First-principles data

Compound & System & Theory & Remark & Result \\
\hline
SiOCH, modeled as methylated amorphous SiO$_{2}$ with 2.8 Si-CH$_{3}$ and 1.4 OH per nm² & reaction O-H* + HfCpCl3 → O-Hf(C5H5)Cl2* + HCl (HfCpCl3 = trichloro(cyclopentadienyl)hafnium), 1.45 nm² cell, gas at 10 Pa & transition-state theory on HSE06-D3(BJ)//r²SCAN+rVV10 & not checked against measurements; one patch of a glass that a learned potential made; the slab may have a lower form & E$_{a}$ for desorption of the gaseous product (Arrhenius, 250 °C) 0.26 eV; log10(k$_{des}$/s⁻¹) of the gaseous product at 250 °C 12.3 \\
non-crystalline Si$_{3}$N$_{4}$ with areal densities of 4.3 F and 4.3 NH per square nanometre & reaction N-H* + HfCl4 → N-HfCl3* + HCl, 1.16 nm² cell, gas at 10 Pa & transition-state theory on HSE06-D3(BJ)//r²SCAN+rVV10 & not checked against measurements; its edge-sharing tetrahedra may be unusually reactive; one patch of a glass that a learned potential made; the slab has a lower form; with estimated vibrations & E$_{a}$ for desorption of the gaseous product (Arrhenius, 250 °C) 0.34 eV; log10(k$_{des}$/s⁻¹) of the gaseous product at 250 °C 11.5 \\
amorphous HfO2 with 6.7 OH per nm² & reaction [C2H5O]* + HfCl4 → Cl* + [C2H5O]HfCl3 at a full inhibitor layer of ethanol (bound by EtOH + OH* → C2H5O* + H2O; 5.9 per nm²), less one molecule per cell,, 1.19 nm² cell, gas at 10 Pa & transition-state theory on optB88-vdW//r²SCAN+rVV10 & not checked against measurements; in the adsorbed product the ligand only bridges to the surface; one patch of a glass that a learned potential made; the separated products may be too high; with estimated vibrations & E$_{a}$ for desorption of the gaseous product (Arrhenius, 250 °C) 1.12 eV; log10(k$_{des}$/s⁻¹) of the gaseous product at 250 °C 9.2 \\
a-Al$_{2}$O$_{3}$ slab with 7.2 surface OH per nm² & reaction Mo(cht)(CO)3 → Mo(cht)(CO)2* + CO (Mo(cht)(CO)3 = tricarbonyl(cycloheptatriene)molybdenum) at a full inhibitor layer of (dimethylamino)trimethylsilane (bound by SiMe3(NMe2) + H* → SiC3H9* + C2H7N; 2.7 per nm²), less one molecule per cell,, 1.11 nm² cell, gas at 10 Pa & transition-state theory on r²SCAN+rVV10 & not checked against measurements; one patch of a glass that a learned potential made; the slab has a lower form; with estimated vibrations & E$_{a}$ for desorption of the gaseous product (Arrhenius, 250 °C) 0.20 eV; log10 of the product desorption prefactor in s⁻¹ (250 °C) 14.4; log10(k$_{des}$/s⁻¹) of the gaseous product at 250 °C 12.4 \\